First-principles data

Task: estimate the HSE06 result for KFeSe$_{2}$ in C2/c.
Answer: calculated E$_{g}$ 2.0 eV

Task: estimate the HSE06 result for Ba$_{2}$MgRhO$_{6}$ in Fm-3m.
Answer: calculated E$_{g}$ 1.0 eV

Q: What does HSE06 give for LiTlTmCl$_{5}$ in C2/c (remark: 4f levels left out)?
A: The calculated E$_{g}$ is 5.3 eV.

Q: What does HSE06 give for CsRb2AlAs2 in Ibam?
A: The calculated E$_{g}$ is 1.0 eV.

Task: estimate the HSE06 result for MgF$_{2}$·2H$_{2}$O in C2/m.
Answer: calculated E$_{g}$ 7.7 eV

Q: What does HSE06 give for Ta$_{3}$Cr$_{8}$Si$_{8}$ in Pnma?
A: The calculated E$_{g}$ is 0.0 eV.

Q: What does r2SCAN+rVV10 give for Rb$_{5}$KBi$_{2}$ in P-6m2?
A: The calculated E$_{g}$ is 0.2 eV.

Q: What does r²SCAN give for Hf$_{2}$GaAs$_{3}$ in P-4m2?
A: The calculated E$_{g}$ is 0.0 eV.

Task: estimate the HSE06 result for VP$_{2}$O$_{7}$ in P2$_{1}$/c.
Answer: calculated E$_{g}$ 2.6 eV

Experiment gives Ca2GdSbO6 (monoclinic double perovskite, P21/c) an optical gap of 4.7 eV (powder, diffuse reflectance).
Task: estimate the r²SCAN result for Ca2GdSbO6 in Pc.
Answer: calculated E$_{g}$ 4.5 eV

Q: What does HSE06 give for RbYP2O7 in P21/c?
A: The calculated E$_{g}$ is 6.9 eV.

Task: estimate the r2SCAN+rVV10 result for C2H8NO3P in P212121.
Answer: calculated E$_{g}$ 6.3 eV

Task: estimate the r2SCAN+rVV10 result for KLiZnCl$_{4}$ in P2$_{1}$/m.
Answer: calculated E$_{g}$ 5.1 eV

Q: What does HSE06 give for NiCo$_{2}$O$_{6}$ in C2/m?
A: The calculated E$_{g}$ is 2.3 eV.

Task: estimate the HSE06 result for SrSnF6 in Fm-3m.
Answer: calculated E$_{g}$ 8.1 eV

Task: estimate the HSE06 result for Sc$_{2}$Zr$_{2}$O$_{7}$ in C2/m.
Answer: calculated E$_{g}$ 6.0 eV

Task: estimate the HSE06 result for Nb$_{2}$NiS$_{4}$ in Pnnm.
Answer: calculated E$_{g}$ 0.0 eV

Task: estimate the r2SCAN+U result for Na$_{2}$PbCuF$_{6}$ in P2$_{1}$/c.
Answer: calculated E$_{g}$ 2.6 eV

Task: estimate the HSE06 result for Cs6PbS4 in P63mc.
Answer: calculated E$_{g}$ 2.5 eV

Task: estimate the HSE06 result for Ba$_{2}$FeScAsO$_{3}$ in P4/nmm.
Answer: calculated E$_{g}$ 1.4 eV

Task: estimate the r²SCAN result for Nb3V3Pt2 in Pmm2.
Answer: calculated E$_{g}$ 0.0 eV

Task: estimate the GW (G₀W₀@r2SCAN) result for BaSrTiS4 in P21/m.
Answer: calculated E$_{g}$ 3.7 eV

Q: What does HSE06 give for PuBrF$_{2}$ in Cmcm?
A: The calculated E$_{g}$ is 3.4 eV.

Task: estimate the r²SCAN result for TaNb in P2$_{1}$/m.
Answer: calculated E$_{g}$ 0.0 eV